First-principles data

compound	system	functional	remark	result
NH₃-assisted hydrolysis of the Si–N bond in the silicon nitride cluster model Si(OH)₃-NHSi(OH)₃ in aqueous solution	3 extra explicit H2O, [etchant] = 1 M, associative pathway	r2SCAN-D4/SMD//B3LYP-D4	this method missed its lab check	Gibbs free energy of association of the separated reactants into the reactant complex at 25 °C -2.6 kJ/mol; free energy of TS1 (Si–O formation with H transfer) relative to the isolated reactants at 25 °C 44.8 kJ/mol; Gibbs free energy of the first intermediate (adduct) relative to the separated reactants at 25 °C 32.6 kJ/mol; ΔG of TS2 vs. separated reactants (H transfer, 25 °C) 44.1 kJ/mol; G_rel of intermediate 2 (adduct, 25 °C, reference: reactants at infinite separation) 8.4 kJ/mol; Gibbs free energy of TS3 (Si-N bond cleavage) relative to the separated reactants at 25 °C 11.4 kJ/mol
oxidation of the silicon–hydrogen bond of SiF₃-H with H₂SO₅ in aqueous medium	stepwise oxidation mechanism, with 3 additional explicit waters, etchant as a preformed complex at 1 M	LC-ωPBE-D3(BJ)/SMD//B3LYP-D4	this method missed its lab check	Gibbs free energy of association of the separated reactants into the reactant complex at 25 °C 30.2 kJ/mol; free energy of TS1 (Si–O formation with H transfer) relative to the isolated reactants at 25 °C 51.3 kJ/mol; Gibbs free energy of the intermediate (adduct) relative to the separated reactants at 25 °C 42.6 kJ/mol; G_rel of TS2 (H–O formation + Si–H scission + O–O scission + H transfer, 25 °C, zero at isolated reactants) 117.3 kJ/mol; Gibbs free energy of the product complex relative to the separated reactants at 25 °C -437.2 kJ/mol
OH⁻-induced splitting of Si(OH)₃-OSi(OH)₂F (SiO₂ model cluster) at its Si–O bond under aqueous conditions	3 extra explicit H2O, [etchant] = 1 M, associative pathway	ωB97M-V/SMD//B3LYP-D4	this method missed its lab check	Gibbs free energy of association of the separated reactants into the reactant complex at 25 °C -43.5 kJ/mol; Gibbs energy change at 25 °C on going from the separated reactants to transition state 1 (Si-O formation accompanied by 2 H transfers) 24.6 kJ/mol; Gibbs free energy of the intermediate (adduct) relative to the separated reactants at 25 °C -9.2 kJ/mol; Gibbs free energy of TS2 (Si–O bond cleavage) relative to the separated reactants at 25 °C 8.1 kJ/mol; Gibbs free energy of the product complex relative to the separated reactants at 25 °C -25.7 kJ/mol
aqueous cleavage of the Ge-O bond of GeH(GeH3)2-OH (a cluster model of germanium) by OH⁻	3 extra explicit H2O, [etchant] = 1 M, associative pathway	r2SCAN-D4/SMD//B3LYP-D4	this method missed its lab check	Gibbs free energy of association of the separated reactants into the reactant complex at 25 °C 7.6 kJ/mol; free energy of TS1 (Ge–O formation with H transfer) relative to the isolated reactants at 25 °C 32.8 kJ/mol; Gibbs free energy of the intermediate (adduct) relative to the separated reactants at 25 °C 31.3 kJ/mol; Gibbs free energy of TS2 (Ge–O bond cleavage with H transfer) relative to the separated reactants at 25 °C 31.5 kJ/mol; Gibbs free energy of the product complex relative to the separated reactants at 25 °C 9.2 kJ/mol
the aqueous oxidation of the Si-H bond of SiH(OH)2-H by H2O2	3 further explicit waters, etchant at 1 mol/L, one-step oxidation	ωB97M-V/SMD//B3LYP-D4	this method missed its lab check	Gibbs free energy of association of the separated reactants into the reactant complex at 25 °C 21.8 kJ/mol; G(TS) − G(separated reactants) at 25 °C for forming Si-O and H-O while breaking Si-H and O-O 115.8 kJ/mol; Gibbs free energy of the product complex relative to the separated reactants at 25 °C -437.7 kJ/mol
Ge(OH)₃-OSiH₃ + F⁻(aq) (Ge–O cleavage, SiGe oxide cluster model)	2 extra explicit H2O, [etchant] = 1 M, associative pathway	ωB97M-V/SMD//B3LYP-D4	this method missed its lab check	Gibbs free energy of association of the separated reactants into the reactant complex at 25 °C 2.4 kJ/mol; ΔG‡(TS1) vs. separated reactants (Ge–F formation, 25 °C) 8.7 kJ/mol; Gibbs free energy of the intermediate (adduct) relative to the separated reactants at 25 °C -13.3 kJ/mol; Gibbs free energy of TS2 (Ge–O bond cleavage) relative to the separated reactants at 25 °C 43.9 kJ/mol; Gibbs free energy of the product complex relative to the separated reactants at 25 °C 0.0 kJ/mol
W-O bond breaking by F⁻(aq) in WO₃ modeled as a WO₂(OH)-OWO₂OH cluster	with 1 additional explicit H₂O, etchant 1 mol/L, path beginning with the incoming ligand binding to the metal	LC-ωPBE-D3(BJ)/SMD//B3LYP-D4	this method missed its lab check; includes the metal's uptake of water; the metal may hold too few waters; with so few waters the separated reactants lie too high, so the etchant seems too reactive; forms with a further bridge, which can be much lower, were left out	Gibbs free energy of association of the separated reactants into the reactant complex at 25 °C -57.4 kJ/mol; free energy of TS1 (W–F formation with H transfer) relative to the isolated reactants at 25 °C -50.7 kJ/mol; ΔG(INT) relative to isolated reactants (bond unbroken, new metal-bound group other than H₂O, T = 25 °C) -95.0 kJ/mol; Gibbs free energy of the product complex relative to the separated reactants at 25 °C -56.7 kJ/mol
the aqueous cleavage of the Nb-N bond of NbO(OH)2-NHNbO(OH)2 (a cluster model of the oxidised surface of a nitride of Nb) by acid hydrolysis with H3O⁺	3 further explicit waters, etchant at 1 mol/L, hydrolysis	PBE0-D3(BJ)/SMD//B3LYP-D4	this method missed its lab check; includes the metal's uptake of water; the metal may hold too few waters; forms with a further bridge, which can be much lower, were left out	Gibbs free energy of association of the separated reactants into the reactant complex at 25 °C -49.7 kJ/mol; G(TS) − ΣG(isolated reactants) for Nb–N bond cleavage at 25 °C -27.8 kJ/mol; Gibbs free energy of the product complex relative to the separated reactants at 25 °C -105.6 kJ/mol
the aqueous cleavage of the Si-Si bond of SiH(SiH3)2-SiH3 (a cluster model of silicon) by HF	no further explicit waters, etchant at 1 mol/L, direct path with no adduct	ωB97M-V/SMD//B3LYP-D4	this method missed its lab check	Gibbs free energy of association of the separated reactants into the reactant complex at 25 °C 17.9 kJ/mol; Gibbs energy of the transition state relative to the separated reactants (Si-F forming, Si-Si breaking and H transfer, 25 °C) 187.6 kJ/mol; Gibbs free energy of the product complex relative to the separated reactants at 25 °C -67.6 kJ/mol
splitting of Ge(OH)₃-OSiH₃ (model cluster for the oxide of SiGe) at its Ge–O bond with HF₂⁻ as the etchant in aqueous medium	2 extra explicit H2O, [etchant] = 1 M, associative pathway	r2SCAN-D4/SMD//B3LYP-D4	this method missed its lab check	Gibbs free energy of association of the separated reactants into the reactant complex at 25 °C -2.2 kJ/mol; ΔG‡(TS1) vs. separated reactants (Ge–F formation, 25 °C) 14.6 kJ/mol; Gibbs free energy of the intermediate (adduct) relative to the separated reactants at 25 °C 1.4 kJ/mol; Gibbs free energy of TS2 (Ge–O bond cleavage with H transfer) relative to the separated reactants at 25 °C 29.9 kJ/mol; Gibbs free energy of the product complex relative to the separated reactants at 25 °C -16.4 kJ/mol
the aqueous cleavage of the Zn-O bond of Zn(OH)(H2O)2-OZn(OH)(H2O)2 (a cluster model of an oxide of In, Ga, Zn or Sn, such as IGZO or ITO) by HF	3 further explicit waters, etchant at 1 mol/L, a path on which the metal first binds the new group	PBE0-D3(BJ)/SMD//B3LYP-D4	this method missed its lab check; includes the metal's uptake of water; the metal may hold too few waters; forms with a further bridge, which can be much lower, were left out	Gibbs free energy of association of the separated reactants into the reactant complex at 25 °C -23.8 kJ/mol; ΔG‡(TS1) vs. separated reactants (Zn–F formation, 25 °C) -16.6 kJ/mol
HF-induced splitting of AlCl₂(H₂O)-PH₂ (AlP model cluster) at its Al–P bond under aqueous conditions	1 M etchant, 3 more waters treated explicitly, bond from the metal to the incoming group forms first	ωB97M-V/SMD//B3LYP-D4	this method missed its lab check; includes the metal's uptake of water; the metal may hold too few waters	Gibbs free energy of association of the separated reactants into the reactant complex at 25 °C 4.9 kJ/mol; Gibbs energy of TS1 with respect to the separated reactants at 25 °C, step with 3 H transfers 6.9 kJ/mol; first-intermediate Gibbs energy relative to separated reactants, bond unbroken and no new group apart from water on the metal at 25 °C -72.4 kJ/mol; free energy of the Al–F bond-forming/H-transfer transition state TS2 at 25 °C relative to the reactants at infinite separation -14.3 kJ/mol; Gibbs free energy of the second intermediate (bond intact, new non-water ligand on the metal) relative to the separated reactants at 25 °C -100.4 kJ/mol; Gibbs free energy of the product complex relative to the separated reactants at 25 °C -119.3 kJ/mol
cleavage of the Si–O bond in the cluster model Si(NH₂)(OH)₂–OSiH₃ of silicon oxynitride by two HF in water	associative mechanism, 3 additional explicit waters, preformed etchant complex at 1 mol/L	ωB97M-V/C-PCM//B3LYP-D4	this method missed its lab check	Gibbs free energy of association of the separated reactants into the reactant complex at 25 °C -5.5 kJ/mol; Gibbs energy change at 25 °C on going from the separated reactants to transition state 1 (Si-F formation accompanied by 2 H transfers) 16.2 kJ/mol; Gibbs free energy of the first intermediate (adduct) relative to the separated reactants at 25 °C -38.1 kJ/mol; relative free energy ΔG of transition state 2 (Si–F bond making accompanied by 3 H transfers) at 25 °C with the separated reactants taken as zero 9.9 kJ/mol; G_rel of intermediate 2 (adduct, 25 °C, reference: reactants at infinite separation) -42.3 kJ/mol; free energy at 25 °C of the third activated complex (3 hydrogen transfers) with the separated reactants taken as zero -18.1 kJ/mol
aqueous Si–N bond breaking in Si(OH)₃–N(SiH₃)₂ (model cluster for silicon nitride) by H₂O₂ without breaking H₂O₂'s O–O bond	3 extra explicit H2O, [etchant] = 1 M, associative pathway	LC-ωPBE-D3(BJ)/SMD//B3LYP-D4	this method missed its lab check	Gibbs free energy of association of the separated reactants into the reactant complex at 25 °C 20.9 kJ/mol; Gibbs free energy of the first intermediate (adduct) relative to the separated reactants at 25 °C 79.9 kJ/mol; ΔG of TS2 vs. separated reactants (H transfer, 25 °C) 101.7 kJ/mol; G_rel of intermediate 2 (adduct, 25 °C, reference: reactants at infinite separation) 53.3 kJ/mol; Gibbs free energy of TS3 (Si-N bond cleavage) relative to the separated reactants at 25 °C 60.6 kJ/mol; Gibbs free energy of the product complex relative to the separated reactants at 25 °C 19.5 kJ/mol
the aqueous cleavage of the Si-C bond of Si(OSiH3)(OH)2-CH3 (a cluster model of a low-k organosilicate) by F⁻ with NH4⁺	3 further explicit waters, etchant at 1 mol/L, its parts already together, associative path	PBE0-D3(BJ)/SMD//B3LYP-D4	this method missed its lab check	Gibbs free energy of association of the separated reactants into the reactant complex at 25 °C 13.4 kJ/mol; ΔG‡(TS1) vs. separated reactants (Si–F formation, 25 °C) 55.3 kJ/mol; Gibbs free energy of the intermediate (adduct) relative to the separated reactants at 25 °C 43.0 kJ/mol; ΔG‡(TS2) with respect to the separated reactants for Si–C scission with H transfer at 25 °C 163.8 kJ/mol; Gibbs free energy of the product complex relative to the separated reactants at 25 °C -65.3 kJ/mol
aqueous oxidation of the Si-Si bond of Si(OH)3-SiH2PH2 (a cluster model of phosphorus-doped silicon) by HO2⁻	stepwise oxidative pathway, 1 M etchant, 3 added explicit waters	PBE0-D3(BJ)/SMD//B3LYP-D4	this method missed its lab check	Gibbs free energy of association of the separated reactants into the reactant complex at 25 °C -20.5 kJ/mol; ΔG‡(TS1) vs. separated reactants (Si–O formation, 25 °C) 21.5 kJ/mol; Gibbs free energy of the intermediate (adduct) relative to the separated reactants at 25 °C 5.5 kJ/mol; free energy of the second transition state (Si–O bond forming, Si–Si and O–O bonds breaking, hydrogen transfer) with respect to the isolated reactants at 25 °C 21.4 kJ/mol; Gibbs free energy of the product complex relative to the separated reactants at 25 °C -539.4 kJ/mol
Si-N bond breaking by F⁻(aq) in SiCN modeled as a Si(OH)₃-N(CH₃)SiH₃ cluster	3 extra explicit H2O, [etchant] = 1 M, associative pathway	PBE0-D3(BJ)/SMD//B3LYP-D4	this method missed its lab check	Gibbs free energy of association of the separated reactants into the reactant complex at 25 °C 11.8 kJ/mol; ΔG‡(TS1) vs. separated reactants (Si–F formation, 25 °C) 53.4 kJ/mol; Gibbs free energy of the first intermediate (adduct) relative to the separated reactants at 25 °C 38.0 kJ/mol; ΔG of TS2 vs. separated reactants (H transfer, 25 °C) 61.7 kJ/mol; G_rel of intermediate 2 (adduct, 25 °C, reference: reactants at infinite separation) 52.6 kJ/mol; Gibbs free energy change at 25 °C from the isolated reactants to the third transition state (transfer of hydrogen) 54.8 kJ/mol
aqueous cleavage of the Si-O bond of the silicon oxynitride cluster model Si(NH₂)(OH)₂-OSiH₃ by HF with H₃PO₄	associative mechanism, 3 additional explicit waters, preformed etchant complex at 1 mol/L	PBE0-D3(BJ)/SMD//B3LYP-D4	this method missed its lab check	Gibbs free energy of association of the separated reactants into the reactant complex at 25 °C -13.3 kJ/mol; ΔG‡(TS1) vs. separated reactants (Si–F formation, 25 °C) 12.3 kJ/mol; Gibbs free energy of the intermediate (adduct) relative to the separated reactants at 25 °C -30.2 kJ/mol; ΔG(separated reactants → TS2) for Si–O bond cleavage with 2 transfers of H at 25 °C 16.8 kJ/mol; Gibbs free energy of the product complex relative to the separated reactants at 25 °C 1.6 kJ/mol
neutral aqueous hydrolysis of Zr(OH)₃–OZr(OH)₃ (a cluster mimicking ZrO₂) at the Zr–O bond	hydrolysis route, +1 explicit H2O, neat water	ωB97M-V/C-PCM//B3LYP-D4	this method missed its lab check; includes the metal's uptake of water; the metal may hold too few waters; forms with a further bridge, which can be much lower, were left out	Gibbs free energy of association of the separated reactants into the reactant complex at 25 °C -49.9 kJ/mol; G(TS) − ΣG(isolated reactants) for Zr–O bond cleavage at 25 °C 1.4 kJ/mol; Gibbs free energy of the product complex relative to the separated reactants at 25 °C 4.7 kJ/mol
aqueous cleavage of the Ge-H bond of GeH2(GeH3)-H (a cluster model of germanium) by F⁻ with NH4⁺	3 additional explicit water molecules, 1 M preassociated etchant, direct pathway without adduct formation	r2SCAN-D4/SMD//B3LYP-D4	this method missed its lab check	Gibbs free energy of association of the separated reactants into the reactant complex at 25 °C 29.0 kJ/mol; relative Gibbs free energy of the TS for Ge–F formation, Ge–H cleavage and H transfer at 25 °C (separated reactants = 0) 132.2 kJ/mol; Gibbs free energy of the product complex relative to the separated reactants at 25 °C 43.7 kJ/mol
Si-Ge bond breaking by F⁻(aq) in SiGe modeled as a Si(OH)F₂-GeH₃ cluster	3 extra explicit H2O, [etchant] = 1 M, associative pathway	ωB97M-V/C-PCM//B3LYP-D4	this method missed its lab check	Gibbs free energy of association of the separated reactants into the reactant complex at 25 °C 15.4 kJ/mol; Gibbs free energy of the first intermediate (adduct) relative to the separated reactants at 25 °C -17.9 kJ/mol; Gibbs free energy of TS2 (Si–Ge bond cleavage) relative to the separated reactants at 25 °C 27.9 kJ/mol; Gibbs free energy of the second intermediate (bond cleaved, new group on the central atom) relative to the separated reactants at 25 °C 10.1 kJ/mol; G(Int3) − G(separated reactants) at 25 °C (Int3: bond cleaved, new group on the centre) 24.8 kJ/mol; Gibbs free energy of the product complex relative to the separated reactants at 25 °C -114.5 kJ/mol
H₂PO₄⁻-induced splitting of Si(CH₃)(NH₂)₂-NHSiH₃ (SiCN model cluster) at its Si–N bond under aqueous conditions	3 extra explicit H2O, [etchant] = 1 M, associative pathway	ωB97M-V/C-PCM//B3LYP-D4	this method missed its lab check	Gibbs free energy of association of the separated reactants into the reactant complex at 25 °C 28.2 kJ/mol; ΔG‡(TS1) vs. separated reactants (Si–O formation, 25 °C) 35.9 kJ/mol; Gibbs free energy of the first intermediate (adduct) relative to the separated reactants at 25 °C -6.4 kJ/mol; ΔG of TS2 vs. separated reactants (H transfer, 25 °C) 20.1 kJ/mol; G_rel of intermediate 2 (adduct, 25 °C, reference: reactants at infinite separation) 12.4 kJ/mol; Gibbs free energy of TS3 (Si-N bond cleavage) relative to the separated reactants at 25 °C 30.1 kJ/mol
neutral aqueous hydrolysis of Si(OSiH₃)F₂–OSiH₃ (a cluster mimicking SiO₂) at the Si–O bond	associative route in pure H₂O, 6 explicit waters in addition to the reactants	ωB97M-V/SMD//B3LYP-D4	this method missed its lab check	Gibbs free energy of association of the separated reactants into the reactant complex at 25 °C 25.4 kJ/mol; ΔG‡(TS1) vs. separated reactants (Si–O formation, 25 °C) 37.9 kJ/mol; Gibbs free energy of the first intermediate (adduct) relative to the separated reactants at 25 °C 24.3 kJ/mol; G_rel of intermediate 2 (adduct, 25 °C, reference: reactants at infinite separation) 22.4 kJ/mol; Gibbs energy ΔG at 25 °C of transition state 3 (silicon–oxygen bond cleavage accompanied by hydrogen transfer) referenced to infinitely separated reactants 43.3 kJ/mol; Gibbs free energy of the product complex relative to the separated reactants at 25 °C 29.7 kJ/mol
H₂F₃⁻-induced splitting of Si(CH₃)(NH₂)₂-NHSiH₃ (SiCN model cluster) at its Si–N bond under aqueous conditions	3 extra explicit H2O, [etchant] = 1 M, associative pathway	PBE0-D3(BJ)/SMD//B3LYP-D4	this method missed its lab check	Gibbs free energy of association of the separated reactants into the reactant complex at 25 °C -11.4 kJ/mol; ΔG‡(TS1) vs. separated reactants (Si–F formation, 25 °C) 19.9 kJ/mol; Gibbs free energy of the first intermediate (adduct) relative to the separated reactants at 25 °C -30.5 kJ/mol; relative Gibbs energy of TS2 (2 H transfers, 25 °C, separated reactants = 0) -23.0 kJ/mol; G_rel of intermediate 2 (adduct, 25 °C, reference: reactants at infinite separation) -40.8 kJ/mol; G(TS3, Si-F forming) − G(separated reactants) at 25 °C 4.0 kJ/mol
aqueous cleavage of the Si-O bond of Si-OH at a corner of the cage Si4O6, whose other corners bear H (a cluster model of SiO2) by water	associative route in pure H₂O, 3 explicit waters in addition to the reactants	ωB97M-V/SMD//B3LYP-D4	this method missed its lab check	Gibbs free energy of association of the separated reactants into the reactant complex at 25 °C 12.8 kJ/mol; ΔG‡(TS1) vs. separated reactants (Si–O formation, 25 °C) 35.7 kJ/mol; Gibbs free energy of the first intermediate (adduct) relative to the separated reactants at 25 °C 24.7 kJ/mol; G_rel of intermediate 2 (adduct, 25 °C, reference: reactants at infinite separation) 49.2 kJ/mol; Gibbs energy ΔG at 25 °C of the third intermediate (an adduct) referenced to infinitely separated reactants 25.6 kJ/mol; fourth transition-state free energy with respect to infinitely separated reactants (silicon–oxygen bond cleavage, 25 °C) 33.2 kJ/mol
aqueous cleavage of the Si-O bond of Si(OH)3-OH by OH⁻ with N(CH3)4⁺	associative mechanism, 3 additional explicit waters, preformed etchant complex at 1 mol/L	ωB97M-V/C-PCM//B3LYP-D4	this method missed its lab check	Gibbs free energy of association of the separated reactants into the reactant complex at 25 °C -23.9 kJ/mol; ΔG‡(TS1) vs. separated reactants (Si–O formation, 25 °C) 21.6 kJ/mol; Gibbs free energy of the intermediate (adduct) relative to the separated reactants at 25 °C -4.9 kJ/mol; Gibbs free energy of TS2 (Si–O bond cleavage) relative to the separated reactants at 25 °C 24.4 kJ/mol; Gibbs free energy of the product complex relative to the separated reactants at 25 °C -29.4 kJ/mol
the aqueous cleavage of the Al-O bond of Al(OH)2(H2O)-OAl(OH)2(H2O) (a cluster model of Al2O3) by acetic acid	3 further explicit waters, etchant at 1 mol/L, a path on which the metal first binds the new group	PBE0-D3(BJ)/SMD//B3LYP-D4	this method missed its lab check; includes the metal's uptake of water; the metal may hold too few waters; forms with a further bridge, which can be much lower, were left out	Gibbs free energy of association of the separated reactants into the reactant complex at 25 °C -21.3 kJ/mol; ΔG‡(TS1) vs. separated reactants (Al–O formation, 25 °C) 4.7 kJ/mol; Gibbs free energy of the product complex relative to the separated reactants at 25 °C -22.4 kJ/mol
the aqueous cleavage of the Sn-O bond of Sn(OH)3-OSn(OH)3 (a cluster model of SnO2) by H3PO4	6 further explicit waters, etchant at 1 mol/L, a path on which the metal first binds the new group	r2SCAN-D4/SMD//B3LYP-D4	this method missed its lab check; includes the metal's uptake of water; the metal may hold too few waters; forms with a further bridge, which can be much lower, were left out	Gibbs free energy of association of the separated reactants into the reactant complex at 25 °C -137.5 kJ/mol; ΔG‡(TS1) vs. separated reactants (Sn–O formation, 25 °C) -88.2 kJ/mol; ΔG(INT) relative to isolated reactants (bond unbroken, new metal-bound group other than H₂O, T = 25 °C) -141.3 kJ/mol; Gibbs energy of the second transition state relative to the separated reactants, Sn–O forms and Sn–O breaks, 25 °C -79.5 kJ/mol; Gibbs free energy of the product complex relative to the separated reactants at 25 °C -122.6 kJ/mol
aqueous oxidation of the Si-As bond of SiF3-AsH2 (a cluster model of arsenic-doped silicon) by HO2⁻	stepwise oxidative pathway, 1 M etchant, 3 added explicit waters	PBE0-D3(BJ)/SMD//B3LYP-D4	this method missed its lab check	Gibbs free energy of association of the separated reactants into the reactant complex at 25 °C 24.4 kJ/mol; Gibbs free energy of the intermediate (adduct) relative to the separated reactants at 25 °C -46.5 kJ/mol; ΔG‡ of TS2 measured from the separated reactants at 25 °C (As–O formation with Si–As and O–O scission and H transfer) -17.5 kJ/mol; Gibbs free energy of the product complex relative to the separated reactants at 25 °C -428.0 kJ/mol
neutral aqueous hydrolysis of Sn(OH)₃–OSn(OH)₃ (a cluster mimicking SnO₂) at the Sn–O bond	pure-water hydrolysis, 3 explicit water molecules added	ωB97M-V/C-PCM//B3LYP-D4	this method missed its lab check; includes the metal's uptake of water; the metal may hold too few waters; forms with a further bridge, which can be much lower, were left out	Gibbs free energy of association of the separated reactants into the reactant complex at 25 °C -103.5 kJ/mol; G(TS) − ΣG(isolated reactants) for Sn–O bond cleavage at 25 °C -55.4 kJ/mol; Gibbs free energy of the product complex relative to the separated reactants at 25 °C -60.8 kJ/mol
the aqueous cleavage of the In-N bond of In(OH)2(H2O)-NHIn(OH)2(H2O) (a cluster model of InN) by HCl	3 further explicit waters, etchant at 1 mol/L, its parts already together, a path on which the metal first binds the new group	LC-ωPBE-D3(BJ)/SMD//B3LYP-D4	this method missed its lab check; includes the metal's uptake of water; the metal may hold too few waters; forms with a further bridge, which can be much lower, were left out	Gibbs free energy of association of the separated reactants into the reactant complex at 25 °C -86.7 kJ/mol; ΔG‡(TS1) vs. separated reactants (In–Cl formation, 25 °C) -67.6 kJ/mol; ΔG(INT) relative to isolated reactants (bond unbroken, new metal-bound group other than H₂O, T = 25 °C) -104.4 kJ/mol; Gibbs free energy of TS2 (In–N bond cleavage with H transfer) relative to the separated reactants at 25 °C -43.5 kJ/mol; Gibbs free energy of the product complex relative to the separated reactants at 25 °C -119.7 kJ/mol
HF-mediated aqueous Si-O bond scission in Si(CH₂Cl)(CH₃)₂-OSiH₃, modelling a silylated oxide or a low-k film	3 extra explicit H2O, [etchant] = 1 M, associative pathway	r2SCAN-D4/SMD//B3LYP-D4	this method missed its lab check	Gibbs free energy of association of the separated reactants into the reactant complex at 25 °C 28.7 kJ/mol; Gibbs free energy of the intermediate (adduct) relative to the separated reactants at 25 °C 94.4 kJ/mol; Gibbs free energy of the product complex relative to the separated reactants at 25 °C 20.5 kJ/mol